Within HSE06 hybrid DFT, CuHg3Co4S8 in R-3m (remark: doubtful: it includes the strain energy of another functional's geometry) is found to have an energy relative to the composition-weighted average of HgCoS2 and CuCoS2 in their R-3m forms of 37.17 meV/atom.